Calculations on Sn–O bond cleavage by HCl in the tin silicate cluster model Sn(OH)₃-OSi(OH)₃ in aqueous solution (3 further explicit waters, etchant at 1 mol/L, its parts already together, a path on which the metal first binds the new group) with PBE0-D3(BJ)/SMD//B3LYP-D4 (remark: this method missed its lab check; includes the metal's uptake of water; the metal may hold too few waters; forms with a further bridge, which can be much lower, were left out) yield a Gibbs energy of the reactant complex relative to the separated reactants (25 °C) of -56.3 kJ/mol, a Gibbs energy of the first transition state relative to the separated reactants (Sn-Cl forms, 25 °C) of -25.7 kJ/mol, a Gibbs energy of the first intermediate relative to the separated reactants (with the bond whole and a new group other than water on the metal, 25 °C) of -76.9 kJ/mol, a Gibbs energy of the second transition state relative to the separated reactants (2 H transfers, 25 °C) of -46.5 kJ/mol, a Gibbs energy of the second intermediate relative to the separated reactants (with the bond whole and a new group other than water on the metal, 25 °C) of -48.3 kJ/mol and a Gibbs energy of the third transition state relative to the separated reactants (Sn-O breaks, 25 °C) of -33.2 kJ/mol.